DFT results

With r²SCAN, we obtain for Sc3RuGaAl2Ge2 (Amm2) a V_zz at the Ge nucleus of -5.27 ×10²¹ V/m², a η of the EFG at Ge of 0.65, an abs(C_Q) for Ge of 25.0 MHz and a highest ν_NQR(Ge) of 4.01 MHz.
With r²SCAN, we obtain for ThP2N4 (C2) an E_form of -0.95 eV per atom.
With HSE, we obtain for Am3SbTe2 (Immm) a computed bandgap of 0.00 eV.
With r²SCAN, we obtain for La8NiRuRh2 (P2/m) a bare plasma frequency ω_pl of 2.51 eV, a Fermi-surface rms average of v_F of 2.95 ×10⁵ m/s, a product of resistivity and mean free path of 24.7 ×10⁻¹⁶ Ω m², a smallest intraband plasma frequency of 2.47 eV, a largest principal plasma frequency of 2.56 eV and a resistivity × MFP along the best axis of 23.6 ×10⁻¹⁶ Ω m².
With r²SCAN, we obtain for TmAgPb (P-62m) a ρλ along the worst axis of 128 ×10⁻¹⁶ Ω m².
Calculations on C8H12N2O3 (P21) with r2SCAN+rVV10 yield a V/N of 8.0 Å^3/atom.
With r2SCAN+rVV10, we obtain for SrHfBi2 (R-3m) an ε′(633 nm) of 2.0 and an imaginary permittivity ε″ at 633 nm of 9.3.
With r²SCAN, we obtain for LaSiAs3 (Pna21) a stiffness matrix element C11 of 102 GPa, a stiffness matrix element C12 of 37.2 GPa, a stiffness matrix element C13 of 13.3 GPa, a stiffness matrix element C22 of 120 GPa, a stiffness matrix element C23 of 28.5 GPa and a stiffness matrix element C33 of 138 GPa.